According to LDA on r2SCAN+rVV10 geometries, an O-site vacancy at the (010)-plane 180° domain wall in Pca2₁ orthorhombic HfO2 (with the tetragonal pattern kept and the polar layers in register, at -2% biaxial strain across the polar axis, charge +2, defect at (0.25, 0.75, 0.25) of the non-polar parent's cell, 3-fold O site, one defect per 52 Å² of wall) (remark: not checked against measurements; the two domains differ here, though by symmetry they shouldn't; the periodic cell distorts the wall's potential step; the wall slides freely from some places; the wall is held partway through a step, so it depends on the defects' spacing; uncorrected for its images' field, which can attract the wall) has a defect–wall interaction energy, with attraction counted as positive of 0.884 eV.